Computed values

formula, space group, functional, reflectivity for light of wavelength 450 nm [%], reflectivity for light of wavelength 550 nm [%], reflectivity for light of wavelength 633 nm [%], reflectivity for light of wavelength 650 nm [%]
Mg4Au5Sb, P4/mmm, r2SCAN, 77, 78, 80, 80